{"formula": "HfNb2MnP2", "sg": "Pmn2_1", "xc": "RPBE", "remark": "doubtful: it includes the strain energy of another functional's geometry", "E_f [eV atom⁻¹]": -0.69}
{"formula": "Nb3AsP2", "sg": "Cm", "xc": "PBEsol", "E_f [eV atom⁻¹]": -0.98}
{"formula": "RuPd2NiGe2", "sg": "P4/nmm", "case": "(100) surface, 5.5 Å film", "xc": "LDA", "DOS near EF (about ±0.2 eV) [states/eV per atom]": 0.597}
{"formula": "tetragonal AgGaS2", "case": "(110) face, 5.9 Å thick film", "xc": "LDA", "E_vac − E_CBM [eV]": 4.56}
{"formula": "hcp Ru", "case": "point defect Co_Ru, Co doping level: 2.78%", "xc": "LDA", "cell spin magnetic moment [μB]": 0.001, "highest spin magnetic moment among all atomic sites [μB]": 0.001}
{"formula": "PdNiGeSi", "case": "(100) film, film thickness ~8 Å, plane indexed on the ordered lattice, Pt replacing the outermost Ge atoms", "xc": "optB88-vdW", "DOS near EF (about ±0.2 eV) [states/eV per atom]": 0.542}
{"formula": "diamond cubic Si", "sg": "Fd-3m", "case": "(110) face, 7.7-Å-thick slab passivated with hydrogen", "xc": "optB88-vdW", "VBM depth below vacuum [eV]": 5.02}
{"formula": "HfNbNO3", "sg": "P2_1", "xc": "PET-OMat-S (machine-learned potential)", "volume per atom [Å³/atom]": 11.5}